First-principles data

According to r²SCAN, CrKLiSe₄Ti [P2/m, monoclinic] has a maximum spin magnetic moment on a single atom of 3.188 μB.